DFT results

Task: estimate the PBEsol+DMFT result for a (100) film of YMnSiN (≈7-Å-thick layer, indices in the ordered crystal's lattice basis).
Answer: long-time d-shell moment in the paramagnet (maximum over sites) 2.853 μB and largest instantaneous d-shell magnetic moment 3.158 μB

Q: What does r²SCAN give for a Ge substitutional on Nb (Ge_Nb) in tetragonal potassium niobate (substitution level 1/8)?
A: The cell length a is 3.963 Å, the unit cell dimension c is 4.020 Å, the mean distance between the dopant and its 6 nearest neighbours is 1.946 Å and the volumetric strain based on volume per atom is -2.756 %.

Q: What does HSE06 give for Mg3Y2Sc in P4/mmm, #123?
A: The near-Fermi-level density of states (DOS, window half-width ≈ 0.2 eV) is 0.835 states/eV per atom.

Task: estimate the HSE06 result for a Li substitutional on Zn (Li_Zn) in a sheet of zinc indium selenide (ZnIn2Se4) (substitution level 1/4).
Answer: calculated HOMO-LUMO gap 0.000 eV

Task: estimate the GGA-PBEsol result for the (11-20) face of CoPtNiAl in R3m, #160 (6.7 Å thick film).
Answer: total magnetic moment per atom 0.50 μB per atom

Task: estimate the PET-OMat-S (machine-learned potential) result for Ca2Au3InAl2Ga2 in I212121.
Answer: enthalpy of formation -0.53 eV/atom

Q: What does vdW-DF-cx give for H4Mn2P2SO9 in P1, #1 (middle dopant pair) (remark: not the ground state; doubtful: it includes the strain energy of another functional's geometry)?
A: The E_int of the pair (< 0 for attraction) is 0.584 eV.

Q: What does HSE06 give for the (110) surface of VFeGa in I4mm (10.0 Å film)?
A: The calculated Eg is 0.00 eV.

Q: What does HSE06 give for Hf4NbMoC6 in Amm2, #38?
A: The near-Fermi-level density of states (DOS, window half-width ≈ 0.4 eV) is 0.351 states/eV per atom.

Q: What does LDA give for a neutral La-on-Te antisite (La_Te) (next to 4 Ca and 2 La) in CaLa4Te5 in I4/mmm, #139 (50-atom supercell, referenced to the pure elements) (remark: doubtful: it includes the strain energy of another functional's geometry)?
A: The ΔEf is 5.78 eV.

Q: What does LDA give for a P substitutional on Si (P_Si) in a sheet of silicon carbide (SiC) (6.25% P doping)?
A: The electron affinity χ is 3.21 eV.

Q: What does r²SCAN give for a (101) film of Mg2HfZn3 (about 12 Å thick ({310} on the underlying cubic axes), with Ca for the outermost Mg)?
A: The near-Fermi-level density of states (DOS, window half-width ≈ 0.2 eV) is 0.511 states/eV per atom.

Q: What does DD-PBE0 give for a neutral Te vacancy (site 1 of 3) in Cd2SeTe in Pmm2 (24-atom cell)?
A: The calculated widest band gap in the vicinity of the Fermi level is 1.360 eV and the calculated HOMO-LUMO gap is 1.360 eV.

Q: What does GGA-PBEsol give for InAl3As3Sb in P3m1, #156?
A: The bulk modulus B0 is 62 GPa.

Q: What does PBEsol+DMFT give for Fe6Co2Pt in Immm, #71?
A: The calculated Eg is 0.00 eV.

Q: What does BLYP give for WMo2Al8 in C2/m, #12?
A: The near-Fermi-level density of states (DOS, window half-width ≈ 0.4 eV) is 0.191 states/eV per atom.